When a gold atom occupying a zinc lattice site in rhombohedral ZnInGaO4 (R3m, #160) is calculated with r2SCAN meta-GGA (remark: the spin is unsure), the number of unpaired electrons (q = +2) is 1, the number of unpaired electrons (q = +1) is 0.0, the number of unpaired electrons (q = 0) is 1, the number of unpaired electrons (q = -1) is 0.0, the Au site-projected magnetic moment inside the PAW augmentation sphere, defect charge +2 is 0.22 μ_B and the Au site-projected magnetic moment inside the PAW augmentation sphere, defect charge 0 is 0.49 μ_B.
We ran HSE06 on r2SCAN geometries on hafnium-doped R3m InGaZnO4 with a dopant concentration of 1.4×10²¹ cm⁻³ (11.1% of the gallium sites) (gallium and zinc occupying different crystal layers, neutral dopant superlattice, r2SCAN cell parameters of the undoped host, SOC excluded) (remark: this method missed its lab check) and found that its calculated host band gap change from the same number of free electrons alone (jellium countercharge, no dopant atoms) is -0.130 eV, its upward shift of the absorption onset energy (pristine host, same electron density, uniform neutralising background) is 1.257 eV, its optical mass of the pristine host at the same free-electron density with compensating jellium is 0.443 m0 and its Drude plasma frequency of the pristine host with the same electron concentration and a uniform compensating background is 2.06 eV.
When an O atom (bonded to 2 In and 2 Zn; 3.09 Å from the defect) at interstitial H (charge -1; as a hydroxyl; nearest metals Zn at 2.3 Å, In at 2.6 Å, Ga at 2.7 Å, In at 2.8 Å and Ga at 2.8 Å) in amorphous InGaZnO_x (In/Ga/Zn molar ratio 1/1/4) is calculated with LAK on r2SCAN geometries (remark: such values missed their lab check; a learned potential made the glass; it may ionize in a larger cell; metals trap two of the electrons, and in HSE06 such forms are almost never as stable as charge +1), the nuclear quadrupole coupling constant C_Q of ¹⁷O is 2.01 MHz.
When interstitial O in amorphous In-Ga-Zn oxide (In:Ga:Zn = 2:1:3) (charge 0, as a peroxide ion, with O bonded to Zn at 2.01 Å, Zn at 2.01 Å, Zn at 2.05 Å, and O bonded to Zn at 1.92 Å, In at 2.20 Å) is calculated with r2SCAN meta-GGA (remark: a learned potential made the glass), the internuclear separation of the bonded O–O pair is 1.478 Å, the highest harmonic LVM wavenumber of the defect in a rigid host is 872 cm^-1 and the ⟨q_Bader⟩ of those O atoms is -0.71 e.
We ran r2SCAN meta-GGA on a germanium atom occupying an aluminum lattice site in CsCl-type NiAl (remark: not checked against measurements) and found that its one third of the trace of the isotropic elastic dipole tensor, Tr(P)/3 (positive if the defect expands the lattice) is 0.6 eV.
When surface-bound Mo(NH3)(PF3) on (001)-oriented, Mo/N-terminated beta-phase Mo2N is calculated with RPBE//rev-vdW-DF2 (remark: the same calculation in rev-vdW-DF2 missed its lab check; some starts fell apart, so it may be short-lived), the E_form (ref. Mo(s), HF(g), PH3(g), NH3(g), H2(g)) is -0.59 eV.
We ran r2SCAN-D4//PBE0-D3(BJ) on the gas-phase reaction TaF3 → TaF2 + F (remark: a ground state's spin is unsure) and found that its bond dissociation enthalpy at 298 K is 618.6 kJ mol⁻¹.
We ran r2SCAN+rVV10 on a free-standing (101) film of 3 cation layers cut from tetragonal (P42/nmc) Hf0.5Zr0.5O2 (indexed on a 3.6 × 3.6 × 5.2 Å cell, Hf and Zr in alternate planes, with 4 × (O replaced by 2 F) on each face per 45 Å² cell) (remark: not checked against measurements; the film left that phase as it relaxed, and what it became depends on the search; the phase may yet survive in DFT) and found that its mean M–(μ_3-O) bond distance on the face with the higher vacuum energy level is 2.09 Å, its ⟨q_Bader⟩ of O bound to 3 cations at the higher-E_vac surface is -1.29 e, its mean M–(μ_4-O) bond distance on the face with the higher vacuum energy level is 2.22 Å and its ⟨q_Bader⟩ of O bound to 4 cations at the higher-E_vac surface is -1.33 e.
When a surface Ru atom (bonded to H, 6 Al and 4 Ru, and to B of the adsorbate; 0.1 Å above the adsorbate-free surface's top heavy atom; one of 2 alike) beside intact adsorbed BH3 on clean RuAl(110) surface (adsorbed at an areal density of 1.00/nm²) is calculated with PBEsol ΔSCF on r2SCAN+rVV10 geometries (remark: its lab check passed, but had no case like this; partly dissociated, with a bond stretched by over 18%), the XPS chemical shift of Ru 3d5/2 from the substrate component is 0.33 eV.
When the reaction Hf-O-H* + Zr(NMe2)4 → Hf-O-Zr(NMe2)3* + HNMe2 (next cycle's ligand exchange; following O-H* + HfCl4 → O-HfCl3* + HCl and then O-HfCl3* + H2O → O-HfCl2(OH)* + HCl and then O-HfCl2(OH)* + H2O → O-HfCl(OH)2* + HCl and then O-HfCl(OH)2* + H2O → O-Hf(OH)3* + HCl; the grafted Hf is bonded to one O and one OH of the surface) on alpha-cristobalite SiO2 (101) surface, single silanol coverage 4.9 /nm² (1.63 nm² supercell) is calculated with transition-state theory on ωB97M-V//r2SCAN+rVV10 (remark: r2SCAN+rVV10 missed its lab check on barriers; the products lie above the transition state), the log10 k_ads→TS (k in s⁻¹) at 100 °C is 9.2, the log10 k_ads→TS (k in s⁻¹) at 200 °C is 9.9, the log10 k_ads→TS (k in s⁻¹) at 300 °C is 10.4 and the log10 k_ads→TS (k in s⁻¹) at 400 °C is 10.7.
When the aqueous-phase ligand substitution [Cu(H2O)6]²⁺ + C3H6NO2⁻ → [Cu(C3H6NO2)(H2O)3]⁺ + 3 H2O (ligand, in any protonation state: L-alaninate) is calculated with ωB97M-V/SMD//B3LYP-D4 with 12 explicit outer waters (remark: this method missed its lab check; the method's mean absolute error on like measurements is 1.8 log units), the common logarithm of the equilibrium binding constant at 25 °C is 11.5 and the standard Gibbs free energy of reaction at 25 °C is -65.9 kJ mol⁻¹.
We ran rev-vdW-DF2 on the band of the symmetric Mo-F stretch of F bonded to Mo (mixed with the bend of OH bonded to two Al; one mode per cell) at the reacting site after the step O-H* + O-MoF5* → (O)2MoF4* + HF (earlier: MoF6 binds at O-H and loses F as HF) on hydroxylated α-Al2O3(0001), with 15.3 bridging OH per nm² (1.4 nm² cell) (remark: not checked against measurements; the product may have lower forms; less sure, as it couples to atoms that were held) and found that its infrared band strength per cell for out-of-plane polarisation is 41 km/mol.
We ran a collision-limit estimate on PBE0-D3(BJ) on the gas-phase reaction WCl(NMe2)5 → WCl(NMe2)4 + NMe2 (remark: not checked against measurements) and found that its log₁₀ of the upper-bound high-pressure-limit rate coefficient in s⁻¹ at 200 °C is 2.2, its log₁₀ of the upper-bound high-pressure-limit rate coefficient in s⁻¹ at 300 °C is 5.5 and its log₁₀ of the upper-bound high-pressure-limit rate coefficient in s⁻¹ at 400 °C is 7.7.
We ran r2SCAN (VASP) on Mg on Ru's site at the intrinsic stacking fault on (111) in Ru (Fm-3m) (relative to its site in the bulk) (remark: not checked against measurements; the reference site may not be converged) and found that its E_seg (hexagonal stacking, 1.1 Å from the fault midplane) is 0.405 eV, its site energy at 3.2 Å from the fault center (cubic stacking) is 0.069 eV, its site energy at 5.4 Å from the fault center (cubic stacking) is -0.113 eV and its site energy at 9.8 Å from the fault center (cubic stacking) is -0.035 eV.
When aluminum-doped tetragonal Hf0.5Zr0.5O2 (space group P42/nmc) with Al on 12.5% of its cation sites and compensating vacancies on 3.12% of its O sites (epitaxially strained to the (001) plane of the polar phase at 0% biaxial strain, in its own lowest-energy orientation, single Hf14Zr14Al4O62 SQS) is calculated with DFT (PBEsol) (remark: the same calculation in r2SCAN+rVV10 missed its lab check; the tetragonal cell is distorted, and is tetragonal only on average), the direction-averaged clamped-strain static permittivity is 27.1, the zero-frequency out-of-plane permittivity, strain-clamped, with in-plane fourfold axis is 31.0, the smallest principal component of the clamped static dielectric tensor is 22.1, the intermediate principal static dielectric constant (strain-clamped) is 27.5 and the largest principal static ε_r at constant strain is 31.7.
When the reaction cyclo[C(CH2CH3)CH2CH2CH2CH2]* → cyclo[C(CH2CH3)CH2CH2CH2CH]* + H* on Ni/Si-terminated NiSi(010) (axes b < a < c) is calculated with harmonic transition-state theory on rev-vdW-DF2 (remark: this method missed its lab check on barriers), the log10 of the forward rate constant in s⁻¹ at 200 °C is 2.6, the log10 of the forward rate constant in s⁻¹ at 300 °C is 4.4, the log10 of the forward rate constant in s⁻¹ at 400 °C is 5.7 and the log10 of the backward rate constant in site⁻¹ s⁻¹ at 300 °C and unit coverages is -1.2.
When a Si•(Si₂Ge) dangling bond near the SiO2/Si0.75Ge0.25(110) interface with the Si0.75Ge0.25 held to the Si in-plane lattice (0.9 angstroms inside the Si0.75Ge0.25 from interface 2) is calculated with HSE06 hybrid DFT (remark: one site in one model; this method missed its lab check), the A_iso(29Si) of the atom with the highest spin population, q = 0 is -243.6 MHz.
When one He atom in sp²-bonded amorphous phase of BN is calculated with r2SCAN+rVV10 (remark: not checked against measurements; the glass is a bond-switching model), the median of E_TS − E_gas for permeation over 5 cells (TS: highest point of the easiest path through the glass, gas: free-gas reference state) is 1.04 eV, the ZPE-corrected E_a for permeation (energy maximum on the lowest-barrier route through the amorphous solid, relative to the free gaseous permeant, median of 5 cells) is 1.11 eV, the energy barrier for diffusion along the easiest path through the glass (highest point minus lowest-energy site, median of 5 supercells) is 1.10 eV and the ZPE-corrected E_a for diffusion (energy maximum on the lowest-barrier route through the amorphous solid, relative to the deepest site, median of 5 cells) is 1.15 eV.
When a freestanding (100)-oriented tetragonal HfO2 (P42/nmc) thin film with a thickness of 8 cation layers (clean (2×1) slab, indexed to a 3.6 Å × 3.6 Å × 5.2 Å cell) is calculated with r2SCAN+rVV10 (remark: not checked against measurements), the E(parent bulk) − E(monoclinic P21/c bulk) is 127.8 meV per cation.
We ran transition-state theory with Eckart tunneling on r2SCAN-D4//ωB97X-D3(BJ) on the gas-phase abstraction Ru(CH2CHCHCH2)(PhEt) + Cl → Ru(cyclo[C(CH2CH2)CHCHCHCHCH])(CH2CHCHCH2) + HCl (PhEt: ethylbenzene) (remark: not checked against measurements; the pair may be trapped as a complex) and found that its log10 of the high-pressure-limit rate constant (cm³ molecule⁻¹ s⁻¹) at 100 °C is -9.4, its log10 of the high-pressure-limit rate constant (cm³ molecule⁻¹ s⁻¹) at 200 °C is -9.4, its log10 of the high-pressure-limit rate constant (cm³ molecule⁻¹ s⁻¹) at 300 °C is -9.4 and its log10 of the high-pressure-limit rate constant (cm³ molecule⁻¹ s⁻¹) at 400 °C is -9.5.
When the protonolysis reaction HfF4(g) + N2H4(g) → Hf(NH2NH)F3(g) + HF(g) is calculated with collision-limit rate theory on ωB97M-V//ωB97X-D3(BJ) (remark: this method missed its lab check on rates; no saddle was found, and the real rate may be far lower; a second search found a slower path, over a saddle), the upper bound on log₁₀(k_∞/k_coll) at 100 °C is -8.5, the upper bound on log₁₀(k_∞/k_coll) at 200 °C is -6.8, the upper bound on log₁₀(k_∞/k_coll) at 300 °C is -5.6 and the upper bound on log₁₀(k_∞/k_coll) at 400 °C is -4.8.
When a Ga atom (neighbours O at 1.84, 1.85, 1.86 and 1.87 Å; nearest metal Ga at 2.93 Å; 2.75 Å from the defect) at interstitial H (charge 0; as H on metal; nearest metals Ga at 1.8 Å, Ga at 2.3 Å, Ga at 2.7 Å, Ga at 3.0 Å and Ga at 3.0 Å) in Ga2O3 (amorphous) is calculated with r2SCAN meta-GGA (remark: a learned potential made the glass; this method's Ga and In couplings were 30 to 70% too small in two measured radicals; the isotropic part lacks core polarization; this form is never the stable one in HSE06), the isotropic average Tr(A)/3 of the ⁶⁹Ga hyperfine tensor is -50.1 MHz, the gallium-69 principal hyperfine value of least magnitude is -46.1 MHz, the principal value of A(⁶⁹Ga) with the second-largest magnitude is -50.6 MHz and the largest-magnitude principal value of the ⁶⁹Ga hyperfine tensor is -53.5 MHz.
We ran r2SCAN+rVV10//rev-vdW-DF2 on the surface reaction CH2CC(ad) → CH2(ad) + C2(ad) on Si-terminated MoSi2(10-11) (hexagonal phase) (remark: not checked against measurements) and found that its reaction energy with each species adsorbed separately is 0.01 eV.
We ran HISS on a near-interface C dangling bond (three C–Si back bonds) in polar-face 4H-SiC/SiO2 after H addition (4H-SiC(000-1) C-face/SiO2, interface no. 2, 0.9 Å on the semiconductor side) (remark: one site in one model; a lower structure may be missing; the same calculation in HSE06 missed its lab check) and found that its passivation reaction energy E_r w.r.t. H2 molecules, with the Fermi energy at the centre of the 4H-SiC band gap (negative values exothermic) is -2.18 eV.
When orthorhombic Li2Ga (Cmcm, #63) (at the r2SCAN equilibrium geometry, lattice constants ordered c < a < b) is calculated with r2SCAN + SOC, the ballistic conductance per unit area across the (001) plane is 0.558 ×10¹⁵ S/m², the ballistic conductance per unit area across the (100) plane is 0.456 ×10¹⁵ S/m², the ballistic conductance per unit area across the (010) plane is 0.349 ×10¹⁵ S/m², the ballistic conductance per unit area across the (110) plane is 0.449 ×10¹⁵ S/m², the ballistic conductance per unit area across the (101) plane is 0.499 ×10¹⁵ S/m² and the ballistic conductance per unit area across the (011) plane is 0.563 ×10¹⁵ S/m².
When gaseous Zr(tBu)Cl3 (name: (tert-butyl)trichlorozirconium) is calculated with ωB97X-D3(BJ), the Hirshfeld charge of the zirconium atom is 0.61 e, the Hirshfeld charge of the tBu ligand is -0.03 e and the net charge on each Cl atom from Hirshfeld population analysis is -0.19 e.
We ran r2SCAN-D4//PBE0-D3(BJ) on the gas-phase reaction GeH3(vinyl) → GeH2 + C2H4 (remark: not checked against measurements) and found that its one-step enthalpic barrier at 298 K is 212.4 kJ mol⁻¹.
When gaseous Ge(O)H2 (name: dihydridooxogermanium) is calculated with r2SCAN-D4//ωB97X-D3(BJ) (remark: not checked against measurements), the vertical first electron affinity is 0.64 eV, the adiabatic electron affinity (AEA) is 1.21 eV and the first VDE of the corresponding monoanion is 1.97 eV.
When dissociative electron ionisation of an isolated SiCl2Br molecule giving neutral SiClBr, Cl⁺ and 2 outgoing electrons is calculated with B2GP-PLYP-D3(BJ)//ωB97X-D3(BJ) (remark: not checked against measurements), the E_th (thermochemical, 0 K) is 15.74 eV.
When off-center F on Si's site in CoSi2 (Fm-3m) is calculated with r2SCAN + defect scattering theory (remark: not checked against measurements), the Δρ_0/c in the dilute limit is 17.7 μΩ cm per at.%.
We ran HSE06 on r2SCAN geometries on a Zn atom (bonded to 4 O; 3.43 Å from the defect) at an O vacancy holding two H (charge +2; as one H on metal and a hydroxyl; the missing O was bonded to 2 In, 1 Ga and 1 Zn; nearest metals Ga at 1.9 Å, Zn at 2.4 Å, In at 2.7 Å, In at 3.0 Å and In at 3.7 Å) in amorphous InGaZnO_x (In/Ga/Zn molar ratio 3/2/1) (remark: such values missed their lab check; a learned potential made the glass) and found that its nuclear quadrupole coupling constant C_Q of ⁶⁷Zn is 34.1 MHz.
When an aluminum atom occupying a silicon lattice site in cubic CoSi (P213, #198) is calculated with r2SCAN meta-GGA (remark: not checked against measurements), the formation energy above that of the most favorable Al site, at the Co-rich extreme where the formation energy of a native defect falls to zero is 0.00 eV, the formation energy above that of the most favorable Al site, at the Si-rich extreme where the formation energy of a native defect falls to zero is 0.00 eV and the formation energy relative to the most stable Al site, at the midpoint of the chemical potential range is 0.00 eV.